Simulation summary

the gas-phase dissociative electron attachment e⁻ + SnMeF → SnMe + F⁻ | r2SCAN-D4//ωB97X-D3(BJ) (remark: not checked against measurements) | 0 K thermochemical limit for the reaction 1.82 eV
the gas-phase dissociative electron attachment e⁻ + MoO2(Me-amd)2 → MoO2(Me-amd) + Me-amd⁻, Me-amd: N,N'-dimethylacetamidinato | PBE0-D3(BJ)//ωB97X-D3(BJ) (remark: not checked against measurements) | 0 K thermochemical limit for the reaction 1.15 eV